In2Ga2PSb3 (space group P3m1), on the lattice of In2Ga2AsSb3
functional: DFT (PBEsol)
elastic stiffness coefficient c$_{44}$: 20.66 GPa
Poisson's ratio from the Hill-averaged bulk and shear moduli: 0.274
polycrystalline longitudinal sound velocity: 3.753 km/s
transverse acoustic velocity v$_T$ in polycrystalline form: 2.095 km/s
Debye characteristic temperature from elastic data: 223.2 K

TiSeO (space group P3$_1$, #144)
functional: DFT (PBEsol)
m$_e$*: 1.44 mₑ